Simulation summary

B20 rhenium monosilicide, (001) surface, thickness t = 4.8 Å by r²SCAN+rVV10 → work function φ 4.94 eV
Ir1 Si2 Ta1 [Pmn21], (100) surface, thickness t = 6.2 Å by GGA-PBE → work function φ 4.60 eV
Mo1 S4 V1 [Pmma], nanosheet, number of layers: 1 by r²SCAN → work function φ 6.07 eV
ordered W0.5Mo0.5N [P3m1], (11-20) surface, thickness t = 7.3 Å by r²SCAN+rVV10 → work function φ 4.20 eV
zirconium(IV) telluride [P-3m1], nanosheet, N = 2 layers by DFT-LDA → work function φ 5.14 eV
cobalt metal, film, in (0001) orientation,, approximately 14 Å thick by GGA-PBE → work function φ 4.94 eV
Cu [Fm-3m], (110) surface, 14.2 Å film by GGA-PBE → work function φ 4.35 eV; vs experiment: work function = 4.5 eV (single crystal, (110) face, angle-resolved photoemission)
calcium subnitride, film, in (11-20) orientation,, approximately 9 Å thick by GGA-PBEsol → work function φ 2.36 eV